First-principles data

reaction Zr(CH3O)(MeCp)(CH3)* → Zr(CH3O)(CH3)* + (MeCp)* on Si-terminated ZrSi2(021) (axes c < a < b) | rev-vdW-DF2 | Zr-C separation at the saddle point for the dissociating bond 2.64 Å | imaginary frequency of the transition state (magnitude, rigid slab) 92 cm⁻¹ | net Bader charge of the adsorbate at the transition state 0.46 e | change in forward activation energy on including zero-point energy -0.13 eV